Computed values

Mg2Cu (space group Fddd), (131) surface | r2SCAN | E<sub>vac</sub> − E<sub>F</sub>: 3.88 eV
monoclinic Sc<sub>2</sub>ZrMoN<sub>4</sub> (space group P2/c), (121)-oriented surface | r2SCAN | E<sub>vac</sub> − E<sub>F</sub>: 2.38 eV
tetragonal NaHf<sub>2</sub>Ta<sub>4</sub>Bi<sub>2</sub> (space group I4/mmm), (001)-oriented surface | r2SCAN | E<sub>vac</sub> − E<sub>F</sub>: 2.20 eV
tetragonal Sc<sub>4</sub>Ag<sub>3</sub>Zn<sub>3</sub> (space group P4/mmm), (001)-oriented surface | r2SCAN | E<sub>vac</sub> − E<sub>F</sub>: 3.95 eV
VFePt2 (space group P4/mmm), (101) surface | r2SCAN | E<sub>vac</sub> − E<sub>F</sub>: 4.62 eV
Ta3Te2 (space group I4/mmm), (001) surface | r2SCAN+rVV10 | E<sub>vac</sub> − E<sub>F</sub>: 3.77 eV
orthorhombic Zr<sub>3</sub>TiWMnGe<sub>3</sub> (space group Immm), (001)-oriented surface | r2SCAN | E<sub>vac</sub> − E<sub>F</sub>: 3.23 eV
tetragonal Li<sub>2</sub>PdAl (space group P4<sub>2</sub>/mmc), (111)-oriented surface | r2SCAN | E<sub>vac</sub> − E<sub>F</sub>: 3.36 eV
Zr3Se (space group P42/n), (211) surface | r2SCAN | E<sub>vac</sub> − E<sub>F</sub>: 3.59 eV
cubic ordered Ti<sub>3</sub>In<sub>0.5</sub>Ga<sub>0.5</sub> (space group Pm-3), (201)-oriented surface | PBEsol | E<sub>vac</sub> − E<sub>F</sub>: 4.12 eV
trigonal TaNb<sub>2</sub>Re<sub>3</sub> (space group P-3m1), (11-20)-oriented surface | r2SCAN | E<sub>vac</sub> − E<sub>F</sub>: 4.69 eV
tetragonal TiGeTe (space group P4/nmm), (001)-oriented surface | r2SCAN | E<sub>vac</sub> − E<sub>F</sub>: 4.90 eV